Calculated properties

RhSi (Pnma), Sc migration by the vacancy mechanism, on Rh's site, paired with a vacancy of Rh, axes b < a < c / r²SCAN / scandium Bader net charge in the minimum-energy state 1.56 e / local magnetic moment on Sc in the most stable configuration 0 Bohr magnetons / relaxation volume in the lowest-energy state 3.9 Å^3 / d_min(Sc-Si) in the lowest-energy configuration 2.60 angstrom / d_min(Sc-Rh) in the lowest-energy configuration 2.75 angstrom
CoSi₂ (No. 225), vacancy-mediated migration of Sc, Sc substituting for Co together with an Co vacancy as the initial state, whose lowest-energy solute-vacancy complex places Sc on an Si site / r²SCAN / scandium Bader net charge in the minimum-energy state 1.50 e / local magnetic moment on Sc in the most stable configuration 0 Bohr magnetons / relaxation volume in the lowest-energy state 11.4 Å^3 / d_min(Sc-Co) in the lowest-energy configuration 2.53 angstrom / d_min(Sc-Si) in the lowest-energy configuration 2.60 angstrom
HfO₄Zr (No. 7), vacancy–Sc defect pair (v_O–Sc_Hf), polar orthorhombic phase, Hf and Zr in alternate (001) planes, charge +1, on the O site with 2 Hf at 2.04 to 2.13 Å and 1 Zr at 2.17 Å, atom: Sc with 6 O at 2.07 to 2.26 Å, part of the defect / r²SCAN / net Bader charge on Sc in the ground state 2.08 e
bixbyite O₃Sc₂, vacancy–F defect pair (v_O–F_O), charge -3, atom: Sc with 4 O at 2.06 to 2.19 Å and 1 F at 2.53 Å, 2.0 Å from the defect / r²SCAN (remark: leaves out electrons in basins with no nucleus) / net Bader charge on Sc in the ground state 1.36 e / Δq_Bader(Sc) relative to the pristine bulk -0.71 e
monoclinic O₂Zr, Si–Sc defect pair (Si_Zr–Sc_Zr), charge -1, atom: Sc with 7 O at 2.06 to 2.33 Å, part of the defect / r²SCAN / net Bader charge on Sc in the ground state 2.09 e
AlCTi₂ (No. 194), Ti-site Sc (Sc_Ti) / r²SCAN / Bader charge on Sc 1.54 e / Sc site moment, m(Sc) 0 Bohr magnetons / trace of the relaxation volume tensor 6.4 Å^3 / closest Sc-C contact 2.23 angstrom